r2SCAN+rVV10 predicts that a free-standing (111) slab of polar orthorhombic (Pca21) HfO2 with 6 cation layers (polar axis along c, 1×2 supercell (90 Å²) with 2 OH⁻ adsorbed on the positive surface and 2 H⁺ on the negative, 1 Si substituting for Hf in the positive surface's outermost cation layer) (remark: not checked against measurements) has a solution energy with α-cristobalite consumed and monoclinic HfO2 released of 0.502 eV per Si. ωB97X-D3(BJ) predicts that the addition reaction RuOF4 + N2H4 → Ru(NH2NH)(OH)F4 in the gas phase has a Ru partial charge in the first reactant (Hirshfeld scheme) of 1.00 e, an internuclear distance of the reacting H–N bond in the second reactant of 1.02 Å and a BO_Mayer(H–N) of the reacting bond in reactant 2 of 0.99. DD-r2SCAN gives an O vacancy defect adjacent to Hf on the In site in bixbyite In2O3 (In site with 6 O ligands, mean bond length 2.19 Å, net spin moment 0 μB when the charge is +3 and 1 μB when it is +2) (remark: the pair isn't bound at some charges; from an extrapolated curve; such values missed their lab check) a ΔE_rel at q = +2, initial geometry q = +3 of 0.78 eV and a Huang–Rhys S of the final charge state +2 after a vertical transition at the geometry of charge state +3 of 31. transition-state theory on PBEsol with r2SCAN+rVV10's prefactor predicts that a lone W adatom on stepped Cu(111) at the B step (triangular microfacet) (remark: the same calculation in r2SCAN+rVV10 missed its lab check on barriers; the adatom is metastable, as it's lower once it enters or rearranges the surface; functionals disagree on its spin; the prefactor is assumed, and may be tenfold off; only a scale, as the barrier is under 3 kT) has an interlayer mass-transport rate per path, exchange mechanism, downward, at 25 °C of 2.3e+11 s⁻¹, an interlayer mass-transport rate per path, exchange mechanism, downward, at 100 °C of 3.1e+11 s⁻¹, an interlayer mass-transport rate per path, exchange mechanism, downward, at 250 °C of 4.3e+11 s⁻¹ and an interlayer mass-transport rate per path, exchange mechanism, downward, at 400 °C of 5.2e+11 s⁻¹. LAK on r2SCAN geometries gives an O atom (bonded to 3 Ga at 1.88 to 1.95 Å) in amorphous In-Ga oxide (In:Ga = 1:5) (defect-free, quenched sample 6) (remark: such values missed their lab check; a learned potential made the glass) a ¹⁷O C_Q of 5.73 MHz. DFT-HSE06 gives Ge,Sn-codoped polar orthorhombic ZrO2 (Pca2₁) with 6.25% Ge and 6.25% Sn on the cation sites (zero stress, single Zr28Ge2Sn2O64 SQS, single domain, axis 1 ∥ long axis, axis 3 ∥ P (fluorite reference)) (remark: not checked against measurements; the polar phase is strongly distorted) a d33,f piezo coefficient of a clamped thin film (c-axis direction) of -21.33 pm/V. PBEsol on HSE06 geometries predicts that Rh on the Zr site in monoclinic ZrO2 (charge +1, spin 1, about C1 symmetry, nucleus: O with 1 Rh at 2.08 Å and 3 Zr at 2.18 to 2.32 Å, 2.08 Å from the atom with the most spin) has an isotropic hyperfine interaction with the oxygen-17 nucleus of -1.74 MHz, an A_dip(¹⁷O) (A∥ = A_iso + 2A_dip) of -2.57 MHz, a ¹⁷O quadrupolar coupling constant CQ of -4.10 MHz and a ∫(ρ↑ − ρ↓) dV over the atom's Voronoi cell of 0.024 electrons. optB88-vdW//rev-vdW-DF2 gives the cleavage of HCHO* into HCO* and H* on the (0001) face of ruthenium predosed with 1.9 chd per square nanometre (1.59 nm² cell, chd: 1,3-cyclohexadiene) (remark: not checked against measurements; an adsorbed state may be short-lived) a ΔE of reaction with adsorbates at infinite separation of -0.23 eV. harmonic transition-state theory on r2SCAN+rVV10//rev-vdW-DF2 predicts that the reaction Rh(EtCp)(chd)* → Rh(cyclo[C(CHCH3)CHCHCHCH])(chd)* + H* on Rh(211) precovered with 1.1 (EtCp) per nm² (1.78 nm² cell, chd: 1,3-cyclohexadiene) (remark: the same calculation in rev-vdW-DF2 missed its lab check on clean surfaces' barriers; DFT didn't follow the whole path; the slab's lower magnetic state isn't used; may be too fast, as any rise to the separated fragments isn't counted) has a log10(sr) at 300 °C, with sr the reactive sticking coefficient without blocking by the layer of 0.0. harmonic transition-state theory on RPBE//rev-vdW-DF2 gives the dissociation of Si2Cl6* into SiCl2SiCl3* and Cl* on the Si-terminated TaSi2(10-12) surface precovered with 11.8 Si atoms/nm² (in-plane cell area 1.53 nm²) (remark: may be too fast, as any rise to the separated fragments isn't counted) a log10 of the reaction probability per gas-surface collision at 300 °C of -19.0. ωB97X-D3(BJ) gives the gas-phase ligand exchange Ta(CH3)3Cl2 + SiH3N(CH3)2 → Ta(N(CH3)2)(CH3)3Cl + SiH3Cl a length of the first reactant's tantalum–chlorine bond undergoing reaction of 2.33 Å, a Mayer's bond order for the reacting tantalum-chlorine bond in the first-listed reactant of 1.11, a Ta partial charge in the first reactant (Hirshfeld scheme) of 0.68 e, an internuclear distance of the reacting Si–N bond in the second reactant of 1.72 Å, a BO_Mayer(Si–N) of the reacting bond in reactant 2 of 1.11 and a Hirshfeld partial charge on the Si atom of the second reactant of 0.34 e. transition-state theory on r2SCAN+rVV10 gives the reaction Ge-Se + HF → Ge-F + H-Se of one molecule with one Ge-Se bond in amorphous GeSe network (one bond chosen for product stability, 2.4 Å long, coordination 4 Se at the attacked Ge and 2 Ge at the leaving Se, angle at that Se 94°) (remark: not checked against measurements; a learned potential made the glass; other bonds change too; may be several orders of magnitude too high; no tunnelling or back reaction) a log₁₀ k (k in s⁻¹, from the reactant complex, 25 °C) of 0.2 and a log₁₀ k_eff (effective rate per bond in s⁻¹, equilibrium with 1 bar gas, 25 °C) of -3.7.